Computed values

Q: What does PBE+D3(BJ) give for SnSSe (space group No. 156)?
A: The Hill-averaged shear modulus GH is 21.68 GPa, the Hill-averaged Young's modulus is 53.69 GPa, the single-crystal elastic constant C11 is 113.2 GPa, the single-crystal elastic constant C12 is 31.01 GPa and the single-crystal elastic constant C13 is 13.69 GPa.